Computed values

Within band alignment (HSE06, as a correction to r²SCAN+rVV10), the (11-1) facet of Cd2AsCl2 in P2_1/c, No. 14 (remark: about 0.6 eV less on a face of like energy) is found to have a depth of the valence band edge below the water oxidation level at pH 7 with the HSE06 hybrid functional of 0.55 eV.